Computed values

| compound | symmetry | method | energy separation between the two highest valence bands [eV] |
|---|---|---|---|
| CsRbBeBr<sub>4</sub> | P2<sub>1</sub>/m, monoclinic | r²SCAN+rVV10 | 0.00 |